Calculated properties

Ni4CoMn3 [No. 123], (001) in-plane biaxial strain of -1.5%; TASK; average DOS within approximately ±0.2 eV of the Fermi level 0.506 states/eV per atom; spin polarisation near the Fermi level -49.80 %; largest local magnetic moment (spin contribution) 3.647 μB
Ag3Au2 [No. 71]; SCAN+rVV10; average DOS within approximately ±0.2 eV of the Fermi level 0.237 states/eV per atom
TaHf2Se4Te2 [No. 12]; HSE06+D3(BJ); average DOS within approximately ±0.2 eV of the Fermi level 0.223 states/eV per atom
Ga2In3P5 [No. 123]; GGA-PBEsol; average DOS within approximately ±0.2 eV of the Fermi level 0.347 states/eV per atom
Cu2Ge [No. 225]; TM; average DOS within approximately ±0.2 eV of the Fermi level 0.385 states/eV per atom; average v_F 10.31 10⁵ m/s
Al6Ru2Mo [No. 69], (001) in-plane biaxial strain of +1%; vdW-DF3-opt1; average DOS within approximately ±0.2 eV of the Fermi level 0.708 states/eV per atom
WV3CN2 [No. 44], constrained to the Nb3WCN2 lattice; revTPSS; average DOS within approximately ±0.2 eV of the Fermi level 0.753 states/eV per atom
ZnCo [No. 123]; r²SCAN (remark: doubtful: it relaxed to a cell whose proportions differ from the given one's by over 8%); average DOS within approximately ±0.2 eV of the Fermi level 0.662 states/eV per atom; average v_F 3.932 10⁵ m/s; spin polarisation near the Fermi level -57.18 %; largest local magnetic moment (spin contribution) 1.715 μB
PtCuOCl2 [No. 15], constrained to the PdPtOCl2 lattice; TM (remark: doubtful: a missing or small moment may come from starting with too little spin, or none); average DOS within approximately ±0.2 eV of the Fermi level 0.597 states/eV per atom
GaIn2P2As [No. 71], at a pressure of 5 GPa; HSE06; average DOS within approximately ±0.2 eV of the Fermi level 0.414 states/eV per atom
RhFe4Cr [No. 216], (001) in-plane biaxial strain of +2.25%; LDA (remark: doubtful); average DOS within approximately ±0.2 eV of the Fermi level 0.949 states/eV per atom; spin polarisation near the Fermi level 25.35 %; largest local magnetic moment (spin contribution) 1.679 μB; magnetocrystalline anisotropy energy E_MCA (positive favors an easy axis) -0.032 meV atom⁻¹; K_MCA (> 0 for an easy axis) -0.459 MJ/m³; orbital moment of the most magnetic element 0.013 μB
Ag6Pt [No. 166], at a pressure of 10 GPa; MS2; average DOS within approximately ±0.2 eV of the Fermi level 0.268 states/eV per atom
GaIn2Zr [No. 139]; OFR2; average DOS within approximately ±0.2 eV of the Fermi level 0.300 states/eV per atom; average v_F 7.238 10⁵ m/s
Zn2Mg2CaSrGe4 [No. 21], +2% axial strain in the [001] direction; r²SCAN; average DOS within approximately ±0.2 eV of the Fermi level 0.234 states/eV per atom; elastic strain energy 1.616 meV atom⁻¹; uniaxial stress (+ tensile, − compressive) 1.308 GPa
Zr3Se5Te [No. 146], (0001) in-plane biaxial strain of -4.5%; GGA-PBEsol; average DOS within approximately ±0.2 eV of the Fermi level 0.220 states/eV per atom
Al3Ga2NiLu3 [No. 189], constrained to the Sc3NiGa2Al3 lattice; GGA-PBEsol; average DOS within approximately ±0.2 eV of the Fermi level 0.265 states/eV per atom